DFT results

Formula; Space group; Functional; Remark; Formation energy per atom [eV atom⁻¹]
In4GaP3As2; R3m; r2SCAN+D3(BJ)-ATM+SOC; doubtful: it includes the strain energy of another functional's geometry; -0.35